Simulation summary

Formula; Space group; Case; Method; Theoretical band gap [eV]
Mo1 Sb1 Ti2; P4/mmm, #123; (110) slab, 9.6 Å film; r2SCAN; 0.00
Ag1 Al2 Au2 Mg1; P-3m1, #164; (10-10) slab, 15.5 Å film; r2SCAN; 0.00